Computed values

Within r²SCAN+U, Ba3Ti4O9 (space group C2) is found to have a volume of 13.5 Å³ per atom.

Within r²SCAN+U+rVV10, Sn2VO6 (space group P21/c) is found to have a volume of 11.2 Å³ per atom.